MnRuSb6 [C2/m], 99Ru Mössbauer effect
functional: r2SCAN+rVV10
Ru isomer shift relative to Ru metal: -0.46 mm/s
nuclear quadrupole coupling constant of ruthenium: -0.10 mm/s
V_zz(Ru): -1.27 ×10²¹ V/m²
ruthenium electric field gradient (EFG) asymmetry parameter: 0.76

YPd2B2C [I4/mmm]
functional: r²SCAN
modulus of elasticity in shear: 65.6 GPa
Young's modulus: 176 GPa
transverse contraction ratio: 0.34
density: 7.33 g/cm^3
hydrostatic bulk modulus: 183 GPa
universal anisotropy factor A_U: 0.64

Rb2KHgF6 [P-1]
functional: HSE
largest absolute integrated magnetization in any Hg atomic sphere: 0.37 μ_B
largest absolute integrated magnetization in any F atomic sphere: 0.17 μ_B

SrAl2Si2O8 [P21/c]
functional: r²SCAN
E_g (r2SCAN, no SOC): 5.57 eV

Pb3P6O6N8 [P-3]
functional: r²SCAN
shortest P–O bond length: 1.53 Å
shortest P–N bond length: 1.59 Å
shortest Pb–O bond length: 2.64 Å

ScTi3Zn4 [P4/mmm]
functional: r²SCAN
Drude plasma energy ħΩ_p: 2.23 eV
√⟨v_F²⟩: 3.23 ×10⁵ m/s
ρ_0λ product: 34.4 ×10⁻¹⁶ Ω m²
lowest Drude plasma frequency: 2.14 eV
maximum Drude plasma frequency: 2.41 eV
resistivity–mean free path product along the best axis: 28.4 ×10⁻¹⁶ Ω m²

CuInHfTe2Se [Cmcm]
functional: r2SCAN+rVV10
mean Cu Bader volume: 14.1 Å3
mean In Bader volume: 25.8 Å3
mean Hf Bader volume: 14.4 Å3
mean Te Bader volume: 35.2 Å3
mean Se Bader volume: 26.3 Å3

ZrV14W [Cmmm]
functional: r²SCAN
D(E_F) with spin-orbit interaction: 1.15 per eV per atom
cohesive energy E_c including the spin-orbit interaction: 4.83 eV/atom

Zr2Rh3Ir3 [Pmmm]
functional: r²SCAN
density of electronic states at ε_F: 0.70 per eV per atom

Ca2Pd3AuSb4 [P-4m2]
functional: r²SCAN
free-carrier plasma energy without interband screening: 4.00 eV
smallest eigenvalue of the unscreened plasma frequency tensor: 3.49 eV
energy of the lowest plasmon mode: 13.25 eV
LSPR quality factor −ε′/ε″ (λ = 633 nm): 0.37
opaque-surface solar absorptance α_sol: 42 %
T_vis of a 10 nm film: 47 %

Zr3FeRu2 [P4/mmm]
functional: r²SCAN
V_zz(Fe): 0.52 ×10²¹ V/m²
iron electric field gradient (EFG) asymmetry parameter: 0.00
V_zz(Ru): 0.49 ×10²¹ V/m²
ruthenium electric field gradient (EFG) asymmetry parameter: 0.00
unsigned quadrupole coupling constant (QCC) of Ru: 5.42 MHz
highest Ru NQR frequency: 1.63 MHz

C4H3NO3 [P21/c]
functional: r2SCAN+rVV10
shortest H–N bond length: 1.03 Å
shortest C–H bond length: 1.08 Å
shortest C–O bond length: 1.21 Å

Ta6NbMo5 [Cmmm]
functional: r²SCAN
wavelength of the reflectance dip: 510 nm
reflectance R(λ_dip): 49 %

C14H15ClN2 [P21]
functional: r2SCAN+rVV10
energy above the convex hull: 207 meV atom⁻¹
cohesive energy (E_coh): 4.86 eV/atom
density: 1.32 g/cm^3

NiSbAs [P2/m]
functional: r²SCAN
free-carrier plasma energy without interband screening: 4.58 eV
smallest eigenvalue of the unscreened plasma frequency tensor: 3.73 eV
energy of the lowest plasmon mode: 18.51 eV
opaque-surface solar absorptance α_sol: 40 %
T_vis of a 10 nm film: 13 %
hyperbolic window width: 0.00 eV

NdPuZn2Sb2O2 [P4mm]
functional: r²SCAN
effective mass of holes in the a–b plane: 0.34 mₑ
c-axis hole mass m_h,c: 2.1 mₑ

SrAuSn3 [Cmmm]
functional: r²SCAN
mean Sr Bader volume: 20.9 Å3
mean Au Bader volume: 28.7 Å3
mean Sn Bader volume: 30.4 Å3

CsCl-type YAl
functional: r²SCAN
volume per atom: 23.4 Å³ per atom

PdV2Se6 [C2/m]
functional: r2SCAN+rVV10
avg. Im ε_inter for λ from 800 to 2500 nm: 13

BaCu2Au9 [I41/amd]
functional: r²SCAN
orbital-resolved DOS at E_F for Ba 5d (eV⁻¹ per Ba atom): 0.36
orbital-resolved DOS at E_F for Cu 3d (eV⁻¹ per Cu atom): 0.086
orbital-resolved DOS at E_F for Au 5d (eV⁻¹ per Au atom): 0.080

Sr2Au3In4Ga [P-4m2]
functional: r²SCAN
gallium 4s occupation number per atom: 1.2
E_F-referenced center of mass of the occupied Ga 4s partial DOS: -6.18 eV
gallium 4p occupation number per atom: 2.3
E_F-referenced center of mass of the occupied Ga 4p partial DOS: -3.07 eV

MgFeAl6Si2O12(BO3)2 [Pmc21]
functional: HSE
largest absolute integrated magnetization in any Fe atomic sphere: 3.40 μ_B

YPdAgIn [F-43m]
functional: r²SCAN
density of electronic states at ε_F: 0.53 per eV per atom

SrCu9Ga4 [I4/mcm]
functional: r²SCAN
absorptive part of the interband relative permittivity at 3 eV: 9.7
absorptive part of the interband relative permittivity at 5 eV: 5.6